DFT results

Within r²SCAN, Sc4Pt2In5 (P2/m) (remark: metallic, and in good metals electrons carry most of the heat) is found to have a bulk over shear modulus of 1.91, a longitudinal sound speed of 4.13 km/s, a transverse sound speed of 2.29 km/s, a mean sound speed of 2.55 km/s, a Debye temperature of 274 K and a minimum lattice thermal conductivity of 0.63 W/(m K).

Within r²SCAN, FeNiSi (P63/mmc) (remark: metallic, and in good metals electrons carry most of the heat) is found to have a bulk over shear modulus of 3.18, a longitudinal sound speed of 6.24 km/s, a transverse sound speed of 2.94 km/s, a mean sound speed of 3.31 km/s, a Debye temperature of 441 K and a minimum lattice thermal conductivity of 1.4 W/(m K).

Hf3GeAs2 (Immm) was studied in r²SCAN (remark: metallic, and in good metals electrons carry most of the heat), where its bulk over shear modulus equals 1.78, its longitudinal sound speed equals 4.63 km/s, its transverse sound speed equals 2.62 km/s, its mean sound speed equals 2.91 km/s, its Debye temperature equals 321 K and its minimum lattice thermal conductivity equals 0.75 W/(m K).

ErNiAl2 (Cmcm) was studied in r²SCAN (remark: metallic, and in good metals electrons carry most of the heat), where its bulk over shear modulus equals 1.55, its longitudinal sound speed equals 5.31 km/s, its transverse sound speed equals 3.13 km/s, its mean sound speed equals 3.47 km/s, its Debye temperature equals 400 K and its minimum lattice thermal conductivity equals 0.97 W/(m K).

Within r²SCAN, Ba3Ga4Al4 (Immm) (remark: metallic, and in good metals electrons carry most of the heat) is found to have a bulk over shear modulus of 1.39, a longitudinal sound speed of 4.42 km/s, a transverse sound speed of 2.68 km/s, a mean sound speed of 2.96 km/s, a Debye temperature of 296 K and a minimum lattice thermal conductivity of 0.61 W/(m K).

La3Mn2N5 (Immm) was studied in r²SCAN, where its bulk over shear modulus equals 1.69, its longitudinal sound speed equals 6.25 km/s, its transverse sound speed equals 3.59 km/s, its mean sound speed equals 3.99 km/s, its Debye temperature equals 486 K and its minimum lattice thermal conductivity equals 1.3 W/(m K).

Within r²SCAN, Y5Fe2Bi (I4/mcm) (remark: metallic, and in good metals electrons carry most of the heat) is found to have a bulk over shear modulus of 1.71, a longitudinal sound speed of 4.01 km/s, a transverse sound speed of 2.30 km/s, a mean sound speed of 2.56 km/s, a Debye temperature of 255 K and a minimum lattice thermal conductivity of 0.54 W/(m K).

Within r2SCAN+rVV10, Ba3LaYS6 (R-3c) is found to have a bulk over shear modulus of 1.70, a longitudinal sound speed of 4.51 km/s, a transverse sound speed of 2.59 km/s, a mean sound speed of 2.87 km/s, a Debye temperature of 281 K and a minimum lattice thermal conductivity of 0.58 W/(m K).

Within r²SCAN, Mn3Ga (Fm-3m) (remark: metallic, and in good metals electrons carry most of the heat) is found to have a bulk over shear modulus of 2.23, a longitudinal sound speed of 4.72 km/s, a transverse sound speed of 2.50 km/s, a mean sound speed of 2.79 km/s, a Debye temperature of 340 K and a minimum lattice thermal conductivity of 0.90 W/(m K).

Within r²SCAN, BaRh3Cu2 (P6/mmm) (remark: metallic, and in good metals electrons carry most of the heat) is found to have a bulk over shear modulus of 2.51, a longitudinal sound speed of 4.58 km/s, a transverse sound speed of 2.34 km/s, a mean sound speed of 2.62 km/s, a Debye temperature of 301 K and a minimum lattice thermal conductivity of 0.77 W/(m K).

La6SiAs2Se3 (C2/m) was studied in r2SCAN+rVV10 (remark: metallic, and in good metals electrons carry most of the heat), where its bulk over shear modulus equals 1.73, its longitudinal sound speed equals 4.59 km/s, its transverse sound speed equals 2.62 km/s, its mean sound speed equals 2.92 km/s, its Debye temperature equals 282 K and its minimum lattice thermal conductivity equals 0.58 W/(m K).

Within r²SCAN, LaScMoO6 (P312) is found to have a bulk over shear modulus of 2.68, a longitudinal sound speed of 6.39 km/s, a transverse sound speed of 3.19 km/s, a mean sound speed of 3.58 km/s, a Debye temperature of 444 K and a minimum lattice thermal conductivity of 1.2 W/(m K).

wadeite (K2ZrSi3O9) was studied in r²SCAN, where its bulk over shear modulus equals 1.67, its longitudinal sound speed equals 6.31 km/s, its transverse sound speed equals 3.64 km/s, its mean sound speed equals 4.04 km/s, its Debye temperature equals 497 K and its minimum lattice thermal conductivity equals 1.3 W/(m K).

Rb2Mg2S3 (C2/m) was studied in r2SCAN+rVV10, where its bulk over shear modulus equals 2.01, its longitudinal sound speed equals 4.36 km/s, its transverse sound speed equals 2.38 km/s, its mean sound speed equals 2.66 km/s, its Debye temperature equals 263 K and its minimum lattice thermal conductivity equals 0.56 W/(m K).

Ta2NiPt (P4mm) was studied in r²SCAN (remark: metallic, and in good metals electrons carry most of the heat), where its bulk over shear modulus equals 2.58, its longitudinal sound speed equals 4.69 km/s, its transverse sound speed equals 2.37 km/s, its mean sound speed equals 2.66 km/s, its Debye temperature equals 317 K and its minimum lattice thermal conductivity equals 0.84 W/(m K).

Within r²SCAN, Sc3MnCu2 (P4/mmm) (remark: metallic, and in good metals electrons carry most of the heat) is found to have a bulk over shear modulus of 1.73, a longitudinal sound speed of 5.38 km/s, a transverse sound speed of 3.07 km/s, a mean sound speed of 3.42 km/s, a Debye temperature of 390 K and a minimum lattice thermal conductivity of 0.94 W/(m K).

Within r²SCAN, Hf2ZrIr2CuAl3 (Amm2) (remark: metallic, and in good metals electrons carry most of the heat) is found to have a bulk over shear modulus of 2.16, a longitudinal sound speed of 5.02 km/s, a transverse sound speed of 2.69 km/s, a mean sound speed of 3.00 km/s, a Debye temperature of 349 K and a minimum lattice thermal conductivity of 0.88 W/(m K).

Y5Bi4Se (I4/m) was studied in r2SCAN+rVV10 (remark: metallic, and in good metals electrons carry most of the heat), where its bulk over shear modulus equals 1.62, its longitudinal sound speed equals 3.92 km/s, its transverse sound speed equals 2.28 km/s, its mean sound speed equals 2.53 km/s, its Debye temperature equals 243 K and its minimum lattice thermal conductivity equals 0.49 W/(m K).

Within r²SCAN, TbRh2Ge2 (I4/mmm) (remark: metallic, and in good metals electrons carry most of the heat) is found to have a bulk over shear modulus of 2.02, a longitudinal sound speed of 5.00 km/s, a transverse sound speed of 2.73 km/s, a mean sound speed of 3.04 km/s, a Debye temperature of 350 K and a minimum lattice thermal conductivity of 0.87 W/(m K).

Within r²SCAN, CsRbGa2As2O7 (Imm2) is found to have a bulk over shear modulus of 2.93, a longitudinal sound speed of 4.23 km/s, a transverse sound speed of 2.05 km/s, a mean sound speed of 2.30 km/s, a Debye temperature of 257 K and a minimum lattice thermal conductivity of 0.65 W/(m K).

Y2InB2 (Cmmm) was studied in r²SCAN (remark: metallic, and in good metals electrons carry most of the heat), where its bulk over shear modulus equals 1.36, its longitudinal sound speed equals 5.32 km/s, its transverse sound speed equals 3.24 km/s, its mean sound speed equals 3.58 km/s, its Debye temperature equals 404 K and its minimum lattice thermal conductivity equals 0.94 W/(m K).

Within r²SCAN, Ti2Ge (P6_3/mmc) (remark: metallic, and in good metals electrons carry most of the heat) is found to have a bulk over shear modulus of 1.65, a longitudinal sound speed of 6.45 km/s, a transverse sound speed of 3.73 km/s, a mean sound speed of 4.14 km/s, a Debye temperature of 493 K and a minimum lattice thermal conductivity of 1.2 W/(m K).

Sr5CaO6 (C2/m) was studied in r²SCAN, where its bulk over shear modulus equals 1.55, its longitudinal sound speed equals 6.12 km/s, its transverse sound speed equals 3.60 km/s, its mean sound speed equals 3.99 km/s, its Debye temperature equals 466 K and its minimum lattice thermal conductivity equals 1.1 W/(m K).

TiTaGeC (P6_3mc) was studied in r²SCAN (remark: metallic, and in good metals electrons carry most of the heat), where its bulk over shear modulus equals 2.25, its longitudinal sound speed equals 5.67 km/s, its transverse sound speed equals 3.00 km/s, its mean sound speed equals 3.35 km/s, its Debye temperature equals 417 K and its minimum lattice thermal conductivity equals 1.1 W/(m K).

Zr2NiPd3Al2 (P3m1) was studied in r²SCAN (remark: metallic, and in good metals electrons carry most of the heat), where its bulk over shear modulus equals 3.01, its longitudinal sound speed equals 5.43 km/s, its transverse sound speed equals 2.60 km/s, its mean sound speed equals 2.93 km/s, its Debye temperature equals 343 K and its minimum lattice thermal conductivity equals 0.91 W/(m K).

Within r²SCAN, SrIr3Si2 (Imma) (remark: metallic, and in good metals electrons carry most of the heat) is found to have a bulk over shear modulus of 1.87, a longitudinal sound speed of 5.16 km/s, a transverse sound speed of 2.88 km/s, a mean sound speed of 3.21 km/s, a Debye temperature of 374 K and a minimum lattice thermal conductivity of 0.93 W/(m K).

Within r²SCAN, ScHf4Ti (C2) (remark: metallic, and in good metals electrons carry most of the heat) is found to have a bulk over shear modulus of 1.71, a longitudinal sound speed of 4.15 km/s, a transverse sound speed of 2.38 km/s, a mean sound speed of 2.64 km/s, a Debye temperature of 282 K and a minimum lattice thermal conductivity of 0.64 W/(m K).

NbVCo (Amm2) was studied in r²SCAN (remark: metallic, and in good metals electrons carry most of the heat), where its bulk over shear modulus equals 2.70, its longitudinal sound speed equals 6.02 km/s, its transverse sound speed equals 3.00 km/s, its mean sound speed equals 3.36 km/s, its Debye temperature equals 416 K and its minimum lattice thermal conductivity equals 1.2 W/(m K).

C2H6N4S (P-1) was studied in r2SCAN+rVV10, where its bulk over shear modulus equals 3.41, its longitudinal sound speed equals 3.64 km/s, its transverse sound speed equals 1.67 km/s, its mean sound speed equals 1.88 km/s, its Debye temperature equals 257 K and its minimum lattice thermal conductivity equals 0.82 W/(m K).

SbPO2F6 (P-1) was studied in r2SCAN+rVV10, where its bulk over shear modulus equals 2.05, its longitudinal sound speed equals 2.68 km/s, its transverse sound speed equals 1.45 km/s, its mean sound speed equals 1.62 km/s, its Debye temperature equals 203 K and its minimum lattice thermal conductivity equals 0.55 W/(m K).

Ca2MnSbO6 (P21/m) was studied in r2SCAN+U, where its bulk over shear modulus equals 1.88, its longitudinal sound speed equals 7.22 km/s, its transverse sound speed equals 4.02 km/s, its mean sound speed equals 4.48 km/s, its Debye temperature equals 586 K and its minimum lattice thermal conductivity equals 1.6 W/(m K).

Within r²SCAN, LaNiRhB2C (I-4m2) (remark: metallic, and in good metals electrons carry most of the heat) is found to have a bulk over shear modulus of 2.45, a longitudinal sound speed of 6.22 km/s, a transverse sound speed of 3.20 km/s, a mean sound speed of 3.58 km/s, a Debye temperature of 462 K and a minimum lattice thermal conductivity of 1.3 W/(m K).